Simulation summary

AuAlSSe [#160] by PBE+D3(BJ) (remark: doubtful) -> mean distance d_avg of the 7 nearest atoms from the Al site 2.868 Å
La2AlLuO6 [#6] by GGA-PBE -> mean distance d_avg of the 7 nearest atoms from the Al site 2.212 Å